DFT results

A15 Nb3Sb
functional: r2SCAN meta-GGA
real permittivity ε′ at 633 nm: 5.8
optical dielectric constant (imaginary part, 633 nm): 27